crystal & system & functional & remark & result \\
\hline
a-InZnO (In:Zn = 1:1) & In atom (neighbours O at 2.14, 2.17, 2.19, 2.21, 2.22 and 2.35 Å; nearest metal Zn at 2.91 Å; 4.28 Å from the defect) at interstitial H (charge 0; as H on metal; nearest metals Zn at 1.7 Å, In at 2.1 Å, In at 2.4 Å, In at 3.0 Å and In at 3.3 Å) & HSE06 on r2SCAN geometries & a learned potential made the glass; the structure isn't a minimum in HSE06; this method's Ga and In couplings were 30 to 70% too small in two measured radicals; the isotropic part lacks core polarization; this form is never the stable one in HSE06 & isotropic ¹¹⁵In hyperfine coupling -51.3 MHz; principal ¹¹⁵In hyperfine value (smallest in size) -47.5 MHz; principal ¹¹⁵In hyperfine value (middle in size) -53.2 MHz; principal ¹¹⁵In hyperfine value (largest in size) -53.4 MHz \\
cleavage of hydrogen from surface-bound CH2, with CH and H both staying adsorbed, on RuAl(100) terminated by aluminum & - & r2SCAN+rVV10//rev-vdW-DF2 & the same calculation in rev-vdW-DF2 missed its lab check & activation barrier from the adsorbed reactant 1.44 eV \\
polar orthorhombic (Pca21) HfO2 with La on 6.25% of the cation sites and Ta on 6.25% of the cation sites & (001) film at 0% biaxial strain, one quasi-random Hf28La2Ta2O64 cell & r2SCAN+rVV10 & - & mean Bader charge of La 2.15 e; mean Bader charge of Hf 2.73 e; mean Bader charge of Ta 3.03 e; mean Bader charge of O -1.36 e \\
CO adsorbed on Ge(100)-(2×1), with one Cl on each dimer atom & coverage 0.78 per nm², intact & ωB97M-V//r2SCAN+rVV10 & not checked against measurements & adsorption energy (negative if bound) -0.10 eV \\
low-density amorphous InGaZnO4 (4.75 g/cm³) & O atom (bonded to 2 In and 1 Ga; 2.86 Å from the defect) at an O vacancy holding one H (charge -1; as H on metal; the missing O was bonded to 2 In and 1 Ga; nearest metals Ga at 1.9 Å, In at 2.0 Å, In at 3.1 Å, Zn at 3.1 Å and In at 3.8 Å) & LAK on r2SCAN geometries & such values missed their lab check; a learned potential made the glass; it may ionize in a larger cell; metals trap two of the electrons, and in HSE06 such forms are almost never as stable as charge +1 & quadrupole coupling C_Q of ¹⁷O 4.82 MHz \\
an O vacancy with added NH near the interface of amorphous SiO2 on amorphous InGaZnO4 (model 2) & 0.4 Å into the amorphous SiO2 from interface 1 & HSE06 & one site in one model & net spin moment (charge state 0) 0.00 μB \\
the gas-phase reaction ScCp2(SiH3) → ScCp2 + SiH3 & - & PBE0-D3(BJ) & - & Sc-Si distance to the leaving ligand in the reactant 2.734 Å; total Wiberg-Mayer bond order to the leaving ligand 0.73; relaxed force constant of the bond that breaks 91 N/m; Bader charge on the leaving ligand in the reactant -0.60 e; electronic dissociation energy to unrelaxed fragments 273 kJ/mol \\
the reaction Pt(acac)2(g) + SiH4(g) → PtSi(s) + 2 CH3C(O)CHCCH2(g) + H2(g) + 2 H2O(g) & acac: acetylacetonate & ωB97M-V with measured sublimation enthalpies and rev-vdW-DF2's formation energy of the solid & this method missed its lab check & reaction enthalpy at 298 K 0.04 eV \\
β-Si3N4(0001) with Si-H and NH surface densities of 6.0 and 6.0 nm⁻² & reaction N-H* + HfCl4 → N-HfCl3* + HCl, in-plane cell area 1.50 nm² & HSE06-D3(BJ)//r2SCAN+rVV10 & not checked against measurements & reaction energy (from the separated reactants to the separated products) -0.04 eV \\
(Y,Ce):HfO2, tetragonal P42/nmc, 6.25% Y plus 3.12% Ce cation-site substitution with compensating vacancies on 1.56% of O sites & fully relaxed, single Hf29Y2CeO63 SQS & PBEsol & - & shortest edge of the pseudocubic cell 5.083 Å; middle edge of the pseudocubic cell 5.098 Å; longest edge of the pseudocubic cell 5.152 Å \\
rutile TiO2 & (100) film strained 25% of the way to the lattice of MoO2, space group Pnnm, the ideal rutile cell's axes & r2SCAN+rVV10 & this method missed its lab check; r2SCAN+rVV10 missed a lab check of how strain shifts anatase's soft mode; undoped rutile TiO2 comes out much too soft & soft-mode frequency along a 123 cm-1; soft-mode frequency along b 110 cm-1; soft-mode frequency along c 132 cm-1; soft-mode share of the ionic permittivity along a 0.98; soft-mode share of the ionic permittivity along b 0.99; soft-mode share of the ionic permittivity along c 1 \\
neutral hydrolysis of the Si-O bond in the silicon oxynitride cluster model Si(NH2)3-OSiH3 in water & 3 additional explicit water molecules, pure water, associative pathway, not the lowest one found & DLPNO-CCSD(T)/CBS//B3LYP-D4 plus ωB97M-V/SMD solvation & this method missed its lab check & Gibbs energy barrier at 25 °C (largest rise from the reactants or any minimum reached first) 89.2 kJ/mol \\